DFT results

r2SCAN+rVV10 predicts that tetrakis(ethylmethylamido)hafnium adsorbed on clean NiAl(110) surface (0.92 nm² cell) (remark: crowded by its periodic images) has a nearest-neighbor distance from the molecule's N to surface Al of 2.02 Å, a nearest-neighbor distance from the molecule's Hf to surface Al of 3.13 Å, a nearest-neighbor distance from the molecule's Hf to surface Ni of 3.10 Å, a percentage elongation of the most stretched Hf-N bond of the adsorbate of 12 % and a Bader charge of the adsorbate of -0.49 e.